With VASP (PBEsol), we obtain for ZnTe (dopant: Li, doping density: 10^18.3/cm³, growth: 1000 °C at anion share 0.95) (remark: in holes, at the solubility limit) a log₁₀ of the upper limit on doping in cm⁻³ of 20.43.